First-principles data

optB88-vdW//rev-vdW-DF2 gives CH2CHCH2 on NiSi2(111) with Si termination and an Ni precoverage of 15.6 per nm² (supercell area of 1.15 nm²) (remark: the same calculation in rev-vdW-DF2 missed its lab check on clean surfaces) a formation energy (against CH4(g) and H2(g)) of 2.36 eV and a change in adsorption energy from the clean surface (positive if weaker) of 0.23 eV.

DFT-r2SCAN predicts that near-interfacial H_i defect in an a-Al2O3/a-In3GaZn2O8 stack (d = 6.8 Å from interface 2 into a-In3GaZn2O8, bonding: 1 O (q = +1), 1 In + 1 Zn (q = -1), EF = VBM of a-In3GaZn2O8, reference: molecular H2) (remark: one site in one model; its depth differs with its charge; not checked against measurements) has a formation energy (charge -1) of 2.44 eV.

HISS gives oxygen interstitial near the interface between monoclinic HfO2(001) and amorphous SiO2 (5.2 Å into the amorphous SiO2 from interface 2, bonded to 1 O + 2 Si at charge +1, bonded to 2 Si at charge -2, Fermi level at the VBM of monoclinic HfO2, against O2 molecules) (remark: one site in one model; not checked against measurements) a formation energy (charge +1) of 1.03 eV, a formation energy (charge 0) of 1.38 eV and a formation energy (charge -1) of 4.99 eV.

rev-vdW-DF2 gives cyclo-C(CCH3)CHCHCHCH/CoSi2(110) (Co/Si termination) (remark: this method missed its lab check; the surface itself rearranges) a formation energy (against CH4(g) and H2(g)) of 6.36 eV.

RPBE//rev-vdW-DF2 gives NH2 coadsorbed with acac on Mo(321) (acac preadsorbed at 1.8 nm⁻²) (1.67 nm² cell, acac: acetylacetonate) (remark: the same calculation in rev-vdW-DF2 missed its lab check on clean surfaces; the layer has a lower arrangement that the search missed) a formation energy (against NH3(g) and H2(g)) of -1.12 eV.

DFT-HSE06 gives Si on Hf's site near the interface of HfO2 on Si(001) (3.1 Å into the amorphous HfO2 from interface 1, the upper (001) face of Si against HfO2, at a site bonded to 6 O, Fermi level at the VBM of Si, against Si and hcp Hf) (remark: one site in one model; a hybrid's energy for a metal is a doubtful reference; not checked against measurements) a formation energy (charge 0) of 2.75 eV.

r²SCAN+rVV10//rev-vdW-DF2 gives NH2 adsorbed on Ir(211) precovered with 14.6 F per nm² (1.09 nm² cell) (remark: the same calculation in rev-vdW-DF2 missed its lab check on clean surfaces; the layer rearranges into a higher form than its reference, and a lower one may exist; the layer has a lower arrangement that the search missed) a formation energy (against NH3(g) and H2(g)) of -0.87 eV and a change in adsorption energy from the clean surface (positive if weaker) of 0.56 eV.

RPBE//rev-vdW-DF2 predicts that PF3-precovered Ru(0001) (2.9 PF3 per nm²) with adsorbed CH3CHOH (supercell area of 1.02 nm²) (remark: the same calculation in rev-vdW-DF2 missed its lab check on clean surfaces) has a formation energy (against CH4(g), H2O(g) and H2(g)) of 2.52 eV and a change in adsorption energy from the clean surface (positive if weaker) of 0.05 eV.

optB88-vdW//rev-vdW-DF2 gives SiI2OC(CH3)(CHC(CH3)(O)) adsorbed on Ni/Si-terminated NiSi(010) (axes b < a < c) (remark: the same calculation in rev-vdW-DF2 missed its lab check) a formation energy (against CH4(g), H2O(g), SiH4(g), HI(g) and H2(g)) of -0.05 eV.

DFT-r2SCAN predicts that Se on Si's site near the interface of pseudomorphic Si0.75Ge0.25 on Si(001) (2.1 Å into the Si0.75Ge0.25 from interface 1, at a site bonded to 4 Si, Fermi level at the VBM of Si0.75Ge0.25, against trigonal Se and Si) (remark: one site in one model; not checked against measurements) has a formation energy (charge +2) of 1.18 eV, a formation energy (charge +1) of 1.19 eV and a formation energy (charge 0) of 1.55 eV.

DFT-HSE06 gives a Si vacancy near the interface of pseudomorphic Si0.5Ge0.5 on Si(001) (2.1 Å into the Si0.5Ge0.5 from interface 1, at a site bonded to 1 Ge + 3 Si, Fermi level at the VBM of Si0.5Ge0.5, against Si) (remark: one site in one model; not checked against measurements) a formation energy (charge 0) of 3.27 eV, a formation energy (charge -1) of 3.62 eV and a formation energy (charge -2) of 4.28 eV.

DFT-HSE06 gives near-interfacial H_i defect in an a-Al2O3/a-InGaZnO4 stack (z = 5.2 Å into a-Al2O3 (z = 0 at interface 2), nearest bonded atoms 1 O at q = +1 and 1 Al at q = -1, εF = ε_VBM of a-InGaZnO4, μ set by molecular H2) (remark: one site in one model; its depth differs with its charge; not checked against measurements) a formation energy (charge -1) of 4.43 eV.